First-principles data

We ran r2SCAN+rVV10 on KBeCl3 in C2/m and found that its ratio of bulk to shear moduli (K/G) is 1.88, its speed of sound (longitudinal) is 3.89 km/s, its transverse sound velocity is 2.17 km/s, its average speed of sound is 2.42 km/s, its Debye characteristic temperature is 252 K and its minimal lattice thermal conductivity (k_min) is 0.56 W/(m K). When Sc8Ge3Te4Se in R-3m is calculated with r2SCAN, the enthalpy of formation is -1.31 eV/atom. We ran r2SCAN on CeCoSi in P4/nmm and found that its mean Ce Bader volume is 23.2 Å3, its mean Co Bader volume is 13.3 Å3 and its mean Si Bader volume is 19.2 Å3. We ran r2SCAN on Bi2PaMoO8 in Cmmm and found that its density of states effective mass for electrons is 0.77 m₀, its effective density of states in the conduction band at 300 K is 1.7e+19 per cm³, its energy offset of the next same-spin conduction band is 0.28 eV, its effective mass of a hole (m*_h) is 1.7 m₀, its valence band DOS mass is 3.8 m₀ and its hole effective density of states (Nv) at 300 K is 1.8e+20 per cm³. We ran r2SCAN on La6Rh3Au in P21/m and found that its density of states at the Fermi energy is 0.57 per eV per atom. When Mg6ZnFeO8 in Cmmm is calculated with r2SCAN, the Néel temperature T_N is 149 K, the mean-field ordering temperature is 306 K, the θ_CW is -295 K, the spin-wave bandwidth is 42 meV, the maximum magnon velocity v_max is 19 km/s and the minimum magnon velocity v_min is 3.0 km/s. We ran r2SCAN on Y2Ni3Zn in Fmmm and found that its Ni–Ni nearest-neighbor distance is 2.31 Å, its Ni–Zn nearest-neighbor distance is 2.38 Å, its Y–Ni nearest-neighbor distance is 2.96 Å and its Y–Zn nearest-neighbor distance is 2.99 Å. When BaPt(BO3)2 in R-3 is calculated with r2SCAN, the average volume per atom is 12.5 Å3/atom. When inverse Heusler Fe2CoAl is calculated with r2SCAN, the average net Bader charge per Fe atom is -0.33 e, the average net Bader charge per Co atom is -1.09 e and the average net Bader charge per Al atom is 1.74 e. When RbGdMgTe3 in Cmcm is calculated with r2SCAN+rVV10 shifted to the HSE06 gap, the long-wavelength index of refraction is 2.42, the high-frequency relative permittivity is 5.87, the refractive index at 589 nm is 2.66, the long-wavelength birefringence is 0.133, the optical birefringence at 589 nm is 0.241 and the direct absorption edge (α = 1 μm⁻¹) is 2.62 eV. When LaAg2Al in P63/mmc is calculated with r2SCAN, the L* is 79, the redness (a*) is -1, the color parameter b* is 3 and the CIE 1976 a,b chroma is 3. We ran GW (G0W0 from r2SCAN) on CaBiO3 in P21/c and found that its computed minimum direct band gap is 2.42 eV, its QP weight at the VBM is 0.74, its Z_CBM is 0.77, its computed fundamental gap including spin–orbit effects is 1.69 eV and its computed spin-orbit-corrected direct band-gap energy is 2.32 eV. We ran r2SCAN+rVV10 on Y4TeSe3 in P63/mmc and found that its Y–Se nearest-neighbor distance is 2.83 Å and its Y–Te nearest-neighbor distance is 3.11 Å. When FeCo4Zn in Cmmm is calculated with r2SCAN, the d(log moment)/d(log volume) is 0.46 and the bulk modulus is 180 GPa. When HfZr2Ti in I-4m2 is calculated with r2SCAN, the width of the energy range where the principal components of Re ε differ in sign is 0.00 eV and the avg. Im ε_inter for λ from 800 to 2500 nm is 40. When Ti2AuIn in P4/mmm is calculated with r2SCAN, the mean Ti Bader volume is 12.4 Å3, the mean Au Bader volume is 25.8 Å3 and the mean In Bader volume is 21.1 Å3. We ran r2SCAN on PtSn4-type IrSn4 and found that its PDOS(E_F) of iridium 5d orbitals per eV per atom of Ir is 0.19, its PDOS(E_F) of tin 5s orbitals per eV per atom of Sn is 0.057 and its PDOS(E_F) of tin 5p orbitals per eV per atom of Sn is 0.29. When LaBiSe in P4/nmm is calculated with r2SCAN+rVV10, the optical reflectivity R at 450 nm is 35 %, the optical reflectivity R at 550 nm is 42 %, the optical reflectivity R at 633 nm is 37 % and the optical reflectivity R at 650 nm is 40 %. We ran r2SCAN on La15In4Ga in P4/mmm and found that its PDOS(E_F) of lanthanum 5d orbitals per eV per atom of La is 1.23, its PDOS(E_F) of lanthanum 4f orbitals per eV per atom of La is 0.13, its PDOS(E_F) of indium 5s orbitals per eV per atom of In is 0.008, its PDOS(E_F) of indium 5p orbitals per eV per atom of In is 0.62, its PDOS(E_F) of gallium 4s orbitals per eV per atom of Ga is 0.008 and its PDOS(E_F) of gallium 4p orbitals per eV per atom of Ga is 0.67. We ran r2SCAN on Mg10Zn3Ga3 in P-62m and found that its mean Mg Bader volume is 8.0 Å3, its mean Zn Bader volume is 37.4 Å3 and its mean Ga Bader volume is 40.4 Å3. We ran r2SCAN+rVV10 on CsTmSiS4 in P212121 and found that its energy separation between the two highest valence bands is 0.00 eV. When Ba2PdBi6 in P-3m1 is calculated with r2SCAN+rVV10, the elastic constant C11 is 66.3 GPa, the elastic constant C12 is 36.0 GPa, the elastic constant C13 is 41.4 GPa, the elastic constant C33 is 61.2 GPa, the elastic constant C44 is 4.5 GPa and the elastic constant C14 is 2.7 GPa. When Sc2NbRh5 in Pbam is calculated with r2SCAN, the absolute value of eQV_zz/h at the niobium nucleus is 26.7 MHz and the frequency of the uppermost Nb NQR line is 4.18 MHz. When the 121Sb Mössbauer spectrum of Gd3Sb5O12 in I-43m is calculated with r2SCAN, the average isomer shift relative to InSb is -2.86 mm/s. When Mn2NiRh5B2 in P4/mbm is calculated with r2SCAN, the average net Bader charge per Mn atom is 0.97 e, the average net Bader charge per Ni atom is 0.14 e, the average net Bader charge per Rh atom is -0.44 e and the average net Bader charge per B atom is 0.05 e. When YOsGeSi in P21/m is calculated with r2SCAN, the resistivity × MFP, worst axis is 41.1 ×10⁻¹⁶ Ω m². When Li2MgGeSe4 in Pmn21 is calculated with r2SCAN, the electron effective mass m* is 0.64 m₀. We ran r2SCAN on NaAgRuF6 in P-31c and found that its ab-plane hole mass is 3.8 m₀ and its effective hole mass along the crystallographic c axis is 4.0 m₀. When Cs2CaCdBi2 in P-4m2 is calculated with r2SCAN+rVV10, the elastic constant C11 is 39.1 GPa, the elastic constant C12 is 9.0 GPa, the elastic constant C13 is 12.5 GPa, the elastic constant C33 is 29.3 GPa, the elastic constant C44 is 4.6 GPa and the elastic constant C66 is 18.6 GPa. We ran r2SCAN+rVV10 on Cs3RbNp2Se6 in C2/m and found that its density of states effective mass for electrons is 15 m₀, its effective density of states in the conduction band at 300 K is 1.5e+21 per cm³, its energy offset of the next same-spin conduction band is 0.10 eV, its effective mass of a hole (m*_h) is 1.9 m₀, its valence band DOS mass is 2.1 m₀ and its hole effective density of states (Nv) at 300 K is 7.4e+19 per cm³. We ran r2SCAN on V3Si2 in P4/mbm and found that its real part of the dielectric function at 633 nm is 1.4 and its imaginary permittivity ε″ at 633 nm is 21. When K3Bi2PuS6 in C2/m is calculated with r2SCAN+rVV10, the energy above the ground-state hull is 0.0 meV per atom, the E_coh per atom is 3.80 eV/atom, the density ρ is 5.01 g/cm^3 and the formation energy with SOC is -1.229 eV/atom.